Simulation summary

* MoTiN2 (Pmmn), dilute Cl impurity: r2SCAN solution energy of Cl on the N site 4.17 eV, solution energy of Cl on the N site at saturation 5.93 eV, relaxation volume of Cl on the N site 10.6 Å^3